First-principles data

| formula | symmetry | theory | lattice constant a [Å] | lattice constant c [Å] | density [g/cm³] | mean distance to the nearest neighbour [Å] | shortest distance from In to its first shell of neighbours [Å] | longest distance from In to its first shell of neighbours [Å] |
|---|---|---|---|---|---|---|---|---|
| hexagonal InVP2Br2 | P-6m2, hexagonal | PBE+D3(BJ) | 3.667 | 11.75 | 4.702 | 2.601 | 2.916 | 2.916 |